DFT results

DFT-PBE gives Co20Si6TiV2 (Fm-3m, cubic) a net magnetic moment μ of 0.4 μ_B/atom.
DFT-r2SCAN gives silver(I,III) oxide (P4_2/mmc, tetragonal) (+0.8% (001) biaxial strain) (remark: without LO-TO splitting) a maximum zone-center phonon frequency (no LO-TO splitting) of 465 cm⁻¹.